First-principles data

formula	symmetry	case	functional	isotropic ¹⁴N hyperfine coupling a [MHz]	axial ¹⁴N hyperfine coupling b (A∥ = a + 2b) [MHz]	quadrupole coupling eQVzz/h of ¹⁴N [MHz]	net spin on the atom (in its Voronoi cell) [electrons]
beta-silicon nitride	P6<sub>3</sub>/m, hexagonal	nitrogen antisite on the silicon site, charge -2, spin 1/2, about C1 symmetry, nucleus: N with 2 Si at 1.61 to 1.62 Å, 2.58 Å from the atom with the most spin	PBEsol on HSE06 geometries	6.27	1.85	0.81	0.036